Calculated properties

At the BLYP level, CsKTa2O6 (space group Fm-3m) (remark: doubtful) shows a hole mass (harmonic mean over directions) of 1.433 m_e. According to DFT (PBEsol), ordered MgSiP0.5SbAs0.5 (space group C2) has a hole mass (harmonic mean over directions) of 0.189 m_e, a shear modulus (Hill average) of 23.10 GPa, a Young's modulus (Hill average) of 60.70 GPa, a highest zone-centre vibration of the computed cell of 429.1 cm⁻¹, an energy of mixing from Mg2Si2PAs3 and Mg2Si2PSb3 in the C2 structure of 20.85 meV/atom and a Poisson's ratio (Hill average) of 0.314.